DFT results

According to DFT-r2SCAN, Ce2AcNpO8 [Pmmm] has an energy above hull of 51 meV/atom, a cohesive energy of 6.82 eV/atom, a density of 8.58 g/cm³ and a formation energy with spin-orbit coupling of -3.615 eV/atom.
According to DFT-r2SCAN, KBa$_{2}$TcO$_{6}$ [P2$_{1}$/c] has an energy above hull of 4 meV/atom, a cohesive energy of 5.10 eV/atom and a density of 5.21 g/cm³.